First-principles data

We ran HSE06 on r2SCAN+rVV10 geometries on antipolar orthorhombic (Pbca) ZrO2 (clamped to the polar phase's (011) plane at +3% biaxial strain, in its own lowest orientation) (remark: not checked against measurements) and found that its energy relative to the polar o-phase (Pca2_1) film is 23.2 meV per formula unit.